First-principles data

gas-phase ion-pair formation e⁻ + SnCl2(NMe2) → SnCl(NMe2)⁺ + Cl⁻ + e⁻ / r²SCAN-D4//ωB97X-D3(BJ) (remark: not checked against measurements; a structure keeps a stray imaginary mode) / thermochemical threshold energy at 0 K 6.60 eV